Simulation summary

Within PBEsol on r2SCAN geometries, Pd_i diffusion in Ti (P63/mmc) (remark: not checked against measurements; a lower path may be missing) is found to have a dissolution energy of Pd at the rate-limiting saddle point (reference: bulk palladium) of 1.55 eV.
Within PBEsol on r2SCAN geometries, Rh migration by the interstitial mechanism in Hf (P63/mmc) (remark: not checked against measurements) is found to have a dissolution energy of Rh at the rate-limiting saddle point (reference: bulk rhodium) of 1.36 eV.
Within RPBE on r2SCAN geometries, In_i diffusion in MoSi2 (I4/mmm) (remark: not checked against measurements; may not be converged with the cell's size; a lower, disordered structure isn't counted) is found to have a dissolution energy of In at the rate-limiting saddle point (reference: bulk indium) of 9.08 eV.
Within r²SCAN, Ge migration by the interstitial mechanism in TiB2 (P6/mmm) (remark: not checked against measurements; may not be converged with the cell's size) is found to have a dissolution energy of Ge at the rate-limiting saddle point (reference: bulk germanium) of 13.55 eV.
Mn migration by the interstitial mechanism in TaN (P-62m) was studied in PBEsol on r2SCAN geometries (remark: not checked against measurements; may not be converged with the cell's size; a lower path may be missing), where its dissolution energy of Mn at the rate-limiting saddle point (reference: bulk manganese) equals 7.95 eV.